Calculated properties

According to rev-vdW-DF2, the dissociation of SiH$_{2}$OC(CF$_{3}$)(CHC(CF$_{3}$)(O))* into hfac* and SiH$_{2}$* on the Ir(100) surface (hfac: hexafluoroacetylacetonate) (remark: this method missed its lab check; the saddle is mainly another motion than the bond's breaking; further bonds break past the saddle) has a barrier height from the adsorbed reactant to the transition state of 0.30 eV. According to TASK on r²SCAN geometries, BAs (F-43m) with S on 6.25% of the As sites (2.3×10²¹ cm⁻³) (periodic array of neutral dopants, at the undoped r2SCAN lattice, no spin-orbit coupling) (remark: not checked against measurements) has an E$_{F}$ − E$_{C}$ (undoped host with the same number of electrons in jellium) of 0.468 eV. At the r²SCAN+rVV10 level, F-covered AlN(0001) having three F atoms for each four uppermost Al, at an adsorbed HF coverage of 4.0 nm⁻² (1.00 nm² slab cell) (remark: a rebuilt layer, which a real surface needn't reach; the polar slab has an unscreened field) shows a mean Bader charge per added hydrogen atom bonded to 1 N of 0.45 e and a mean H-N bond length for added H bonded to 1 N of 1.025 Å. At the transition-state theory with Eckart tunneling on PBE0-D3(BJ)//ωB97X-D3(BJ) level, the gas-phase ligand exchange GeH2Cl2 + SiH4 → GeH3Cl + SiH3Cl (remark: not checked against measurements) shows a log10 of the bimolecular rate constant in cm³/(molecule·s) at 100 °C (high-pressure limit) of -33.8, a log10 of the bimolecular rate constant in cm³/(molecule·s) at 200 °C (high-pressure limit) of -29.3, a log10 of the bimolecular rate constant in cm³/(molecule·s) at 300 °C (high-pressure limit) of -26.4 and a log10 of the bimolecular rate constant in cm³/(molecule·s) at 400 °C (high-pressure limit) of -24.3. According to ωB97X-D3(BJ), the homogeneous gas-phase protolytic reaction between Nb(CH$_{3}$)$_{3}$Cl$_{2}$ and N$_{2}$H$_{4}$ producing Nb(NH$_{2}$NH)(CH$_{3}$)$_{2}$Cl$_{2}$ and CH$_{4}$ has a ΔS$_{r}$(T = 298 K, P = 1 bar) of -36.6 J/(mol K) and a ΔZPVE from reactants to products of 3.5 kJ mol⁻¹. According to r²SCAN ΔSCF on r²SCAN+rVV10 geometries, a surface Ti atom (bonded to 8 Si, and to F of the adsorbate; level with the adsorbate-free surface's top heavy atom) beside intact adsorbed CH3F on clean C54-TiSi$_{2}$(001) (surface coverage 0.64 nm⁻²) (remark: its lab check passed, but had no case like this; the thin slab distorts; the surface is metastable, as it has a lower form; its calibration, in a metal, may not carry over) has a binding energy of the Ti 2p3/2 photoemission line (zero at the Fermi level, calibrated using one measured line) of 453.99 eV. At the HSE06 ΔSCF on r²SCAN+rVV10 geometries level, a surface O atom (bonded to Ga and In, and to Ta of the adsorbate; 0.4 Å below the adsorbate-free surface's top heavy atom) beside the adsorbed product of the step O-H* + O-Ta(NtBu)(NEt2)2* → (O)2Ta(NtBu)(NEt2)* + HNEt2 (earlier: Ta(NtBu)(NEt2)3 binds at O-H and loses NEt2 as HNEt2) on amorphous InGaZnO4 with 6.9 OH per nm² (coverage 0.86 per nm²) (remark: its lab check passed, but had no case like this; one small patch, and a learned potential made the glass; the surface is metastable, as it has a lower form; the product may have lower forms) shows a BE(O 1s) relative to E$_{vac}$ of the surface prior to adsorption (single-line experimental calibration) of 535.12 eV and a binding energy offset of the oxygen 1s photoemission peak from the substrate's own peak of 0.58 eV. According to r²SCAN ΔSCF, the O atom (of those within 4 Å) whose 1s level changes most at an O vacancy (charge +2) in amorphous In-Ga-O with In:Ga = 2:1 (remark: not checked against measurements; a learned potential made the glass; without the cell's charged background, about 0.2 eV higher per unit of positive charge; some sites aren't minima in HSE06; some sites include a lasting rearrangement of the glass) has a mean shift in O 1s core-electron binding energy (ΔCEBE) across 35 sites, measured from the oxygen average in the defect-free film of 0.28 eV, an O 1s chemical shift with respect to the average O 1s binding energy in the defect-free film, lowest of 35 sites of -0.99 eV, an O 1s BE shift vs. the defect-free film's O mean (highest of 35 sites) of 1.27 eV, an O 1s XPS binding energy shift from the oxygen average of the defect-free film, mean of the 11 sites coordinated to 2 In and 1 Ga of 0.16 eV, an O 1s XPS binding energy shift from the oxygen average of the defect-free film, mean of the 7 sites coordinated to 2 In and 2 Ga of 0.49 eV and a mean O 1s core-level binding-energy shift over the 5 sites bonded to 3 In (relative to the O mean in the defect-free film) of 0.24 eV. At the DFT (r2SCAN) level, a Zn atom (bonded to 4 O; 2.72 Å from the defect) at an O vacancy (charge +2; the missing O was bonded to 2 Ga and 2 Zn; nearest metals Zn at 2.1 Å, Ga at 2.5 Å, Ga at 2.6 Å, Ga at 2.6 Å and Zn at 2.7 Å) in amorphous Ga-Zn-O with Ga:Zn = 1:2 (remark: not checked against measurements; a learned potential made the glass; without the cell's charged background, about 0.2 eV higher per unit of positive charge; with the core hole its sign may differ) shows an initial-state Zn 1s binding energy relative to the average for zinc in the defect-free film of 0.00 eV and an initial-state ΔBE(Zn 1s) vs. the same atom without the defect of 0.14 eV. At the transition-state theory on r²SCAN+rVV10 level, an individual Ga adatom on the TiN(111) slab whose next-layer N sites are saturated with adsorbed NH (remark: this method missed its lab check on barriers; an idealized termination; the prefactor is assumed, and may be tenfold off) shows a site-to-site jump frequency per path along the easiest direction at 25 °C of 1.7e+06 s⁻¹, a site-to-site jump frequency per path along the easiest direction at 100 °C of 4.5e+07 s⁻¹, a site-to-site jump frequency per path along the easiest direction at 250 °C of 2e+09 s⁻¹ and a site-to-site jump frequency per path along the easiest direction at 400 °C of 1.7e+10 s⁻¹. At the harmonic transition-state theory on r²SCAN+rVV10//rev-vdW-DF2 level, AlH(N(CH$_{3}$)$_{2}$)* → Al(N(CH$_{3}$)$_{2}$)* + H* on the Al/Ru-terminated RuAl(110) surface (remark: the same calculation in rev-vdW-DF2 missed its lab check on barriers; the slab's lower magnetic state isn't used) shows a log10 of the rate constant of the forward reaction in s⁻¹ at 200 °C of 12.0, a log10 of the rate constant of the forward reaction in s⁻¹ at 300 °C of 12.3 and a log10 of the rate constant of the forward reaction in s⁻¹ at 400 °C of 12.5. According to DD-PBE0 on HSE06 geometries, C$_{B}$–H$_{i}$ in cubic boron nitride (charge +1, spin 1/2, about C3v symmetry, nucleus: H with 1 N at 1.04 Å and 1 C at 1.27 Å, part of the defect, 1.27 Å from the atom with the most spin) has an isotropic ¹H HFCC a$_{iso}$ of -80.3 MHz, a T(¹H) (A∥ = A$_{iso}$ + 2T) of 73.2 MHz and an atomic spin population (Voronoi partitioning) of 0.110 electrons. According to ωB97M-V//ωB97X-D3(BJ), the EI fragmentation Cr(C$_{6}$H$_{6}$)(CO)$_{2}$ + e⁻ → [CO]⁺ + Cr(C$_{6}$H$_{6}$)(CO) + 2e⁻ (gas phase) (remark: not checked against measurements; a ground state's spin is unsure) has a thermochemical threshold at 0 K of 15.51 eV. According to rev-vdW-DF2//r²SCAN+rVV10, the etch step *NH + HF(g) → F (on 1 Zr) + *NH-H (HF splitting its H-F bond; once the site has reacted with 1 HF) on bare ZrN(100) (1.36 nm² cell) (remark: not checked against measurements) has an initial-state adsorption energy E$_{ads}$ (negative values indicate binding) of -1.19 eV and a ΔE from the separated reactants to the product of -1.88 eV. At the r²SCAN-D4//ωB97X-D3(BJ) level, the gas-phase protolysis Co(EtCp)2 + HCl → Co(EtCp)Cl + EtCpH (EtCpH: 1-ethylcyclopentadiene) (remark: the same calculation in ωB97M-V missed its lab check on transition metals' reaction enthalpies) shows a ΔH$_{rxn}$ at 298 K of 45.3 kJ mol⁻¹. According to DFT (r2SCAN), a Zn atom (bonded to 5 O; 3.53 Å from the defect) at an O vacancy (charge 0; the missing O was bonded to 3 In and 2 Zn; nearest metals Zn at 1.6 Å, In at 1.9 Å, In at 2.4 Å, Zn at 2.4 Å and In at 2.7 Å) in amorphous In-Zn-O with In:Zn = 1:2 (remark: such values missed their lab check; a learned potential made the glass; includes a lasting rearrangement of the glass) has a zinc-67 quadrupolar coupling C_Q of -7.5 MHz and a quadrupolar asymmetry parameter η$_{Q}$ of 0.74. At the PBE0-D3(BJ) on r²SCAN+rVV10 geometries level, the reaction Si-O + HCl → Si-Cl + H-O of one molecule with one Si-O bond in low-density amorphous SiO$_{2}$ (one scissile bond of 1.62 Å selected for a low-lying transition state, with 4 O around the target Si and 2 Si around the leaving O, whose other bond is at 123° to it) (remark: the glass is a bond-switching model) shows a computed zone-centre energy gap of the cell prior to the molecule's arrival of 8.24 eV and a computed reactant-state energy gap of the cell at the Gamma point (molecule alongside) of 7.77 eV. At the r²SCAN+rVV10//rev-vdW-DF2 level, the reaction CH3CH2I* → C2H5* + I* on Ru(0001) precovered with 2.0 CH2CHCHCH2 per nm² (1.02 nm² cell) (remark: the same calculation in rev-vdW-DF2 missed its lab check on clean surfaces' barriers; the barrier may be too low, as DFT didn't follow the whole path; any barrier to entering the layer is left out; the top lies below the separated reactants or products) shows a transition-state energy relative to the gas-phase reactant of -1.36 eV. At the ωB97X-D3(BJ) level, the transition state of the gas-phase protolysis RhCl3 + HBr → RhBrCl2 + HCl (singlet path) shows an absolute frequency of the imaginary mode of 140 cm⁻¹ and an overall charge on the first reactant's atoms by Hirshfeld (stockholder) partitioning of 0.09 e. According to RPBE on r²SCAN geometries, the recoil ejection of H from the surface of H-saturated Si(110) (one H per surface Si) after addition of 4.8 H/nm² (outermost H atom with 1 H-Si bond to the surface, recoil along the outward surface normal, 1.25 nm² cell, 0 K) (remark: the same calculation in r2SCAN missed its lab check on differences between elements' cohesive energies) has a ΔE for removal of neutral H to infinity (all atoms frozen) of 3.68 eV. At the r²SCAN + one-dimensional multiphonon theory with HSE06 coupling level, Al$_{Si}$–V$_{Si}$ in 4H-silicon carbide (Si h site and Si k site, spin polarization 1 μB at q=0, 2 μB at q=-1, metastable atomic arrangement at q=0) (remark: the same atoms are lower as another defect; may be a broken-symmetry spin state; the spin is unsure; the pair isn't bound at some charges; other routes probably dominate; such values missed their lab check badly, and real capture can be far faster) shows a σ$_{p}$(T = 300 K) for direct multiphonon capture of a hole at a defect of charge -1 of 4.3e-15 cm². At the LAK with a full core hole on r²SCAN geometries level, an O atom (neighbours In at 2.12 Å (which has 5 O), In at 2.13 Å (5 O), In at 2.18 Å (5 O)) in amorphous In-Zn-O with In:Zn = 2:1 (defect-free quenched configuration #5, spectral broadening 1 eV, measured ZnO peak used as the energy calibration standard) (remark: not checked against measurements; a learned potential made the glass) shows an O K-edge absorption cross section at the 1st of 2 peaks of 1.05 Mb and an oxygen K-edge photoabsorption cross section at peak 2 of 2 of 0.89 Mb. According to r²SCAN+rVV10, InMe3 adsorbed on bare monoclinic ZrO2(001) (molecularly adsorbed at 0.93 per nm²) (remark: not checked against measurements; the surface is metastable, as it has a lower form) has a binding energy to the surface (negative if bound) of -1.56 eV. At the DFT (PBEsol) level, tungsten disilicide (space group I4/mmm) (C11b structure, uniaxial tension along [111], all other stress components relaxed) (remark: past the first instability in r2SCAN) shows a tensile Cauchy stress σ at a strain of 12.5% of 37.2 GPa, a tensile Cauchy stress σ at a strain of 15% of 39.4 GPa, a tensile Cauchy stress σ at a strain of 17.5% of 40.4 GPa and a tensile Cauchy stress σ at a strain of 20% of 39.3 GPa.